Q: What does mBEEF give for the D019 MoIr₃ (0001) surface (film thickness 6.6 Å) (remark: doubtful: it includes the strain energy of another functional's geometry)?
A: The specific surface energy is 2.7 J m-2.

Task: estimate the MS-B86bl result for In3 Sb1 Te2 (P3̄m1).
Answer: DOS within ~0.4 eV of E_F 0.351 states/eV per atom

Q: What does HSE06 give for the Al4 Cu1 Ti2 (112̄0) surface (R3m) (film thickness 4.2 Å)?
A: The theoretical band gap E_g is 0.0 eV.

Q: What does PBEsol give for a slab model of the (010) surface of As1 Sc1 Te1 (thickness t ≈ 8 Å (ordered-cell indices), Bi substitution at the outermost As sites)?
A: The DOS within ~0.2 eV of E_F is 0.734 states/eV per atom.

Q: What does r²SCAN give for Cu1 Mg1 Y1 (C2/m)?
A: The DOS within ~0.4 eV of E_F is 0.680 states/eV per atom.

Task: estimate the PBEsol result for neutral Vac_Rh in Co2 Nb1 Rh1 (P4/mmm) (32-atom simulation cell, with respect to the elemental phases).
Answer: ΔE_f 2.8 eV

Task: estimate the MACE-MPA-0 (machine-learned potential) result for Cu1 Pd2 Sc1 (I4/mmm).
Answer: enthalpy of formation -0.7 eV atom⁻¹

Task: estimate the SCAN+rVV10 result for Cd1 Cs2 Ge1 S4 (I4̄).
Answer: theoretical band gap E_g 2.5 eV

Q: What does r²SCAN give for Ba1 Ge6 Ir4 (I4̄2m)?
A: The length of lattice vector a is 6.752 Å and the unit-cell parameter c is 8.975 Å.

Experiment gives SiO2 (phase not stated) a mean surface energy of 0.287 J/m².
Q: What does BKS (force field) give for the (001) face of low cristobalite (SiO₂) (film thickness 12.3 Å)?
A: The specific surface energy is 3.1 J m-2.

Task: estimate the r2SCAN+rVV10 result for In_Bi (site 2 of 3) in Bi3 Se1 Te2 (P3̄m1) (1 out of 18).
Answer: length of lattice vector a 4.333 Å, unit-cell parameter c 24.40 Å, average of the 6 shortest interatomic distances from the doping site 2.942 Å and ΔV_atom/V_atom -0.699 %

Task: estimate the HSE06 result for Co1 Mn1 Se2 (P4̄m2) (remark: doubtful: it includes the strain energy of another functional's geometry).
Answer: enthalpy of formation -0.6 eV atom⁻¹